{"formula": "InGaZnO₄ in the amorphous state", "case": "O atom (bonded to 1 In, 1 Ga and 2 Zn; 3.35 Å from the defect) at interstitial H (charge -1; as H on metal; nearest metals Zn at 1.7 Å, Ga at 1.8 Å, Zn at 2.7 Å, Ga at 2.9 Å and Zn at 3.0 Å)", "xc": "r2SCAN", "remark": "not checked against measurements; a learned potential made the glass; usually not the lowest form at this charge; without the cell's charged background, about 0.2 eV higher per unit of positive charge; with the core hole its sign may differ", "initial-state ΔBE(O 1s) vs. the O mean in the defect-free film [eV]": 0.18, "ΔE_B(O 1s, initial state) with respect to the same site in the defect-free cell [eV]": -0.05}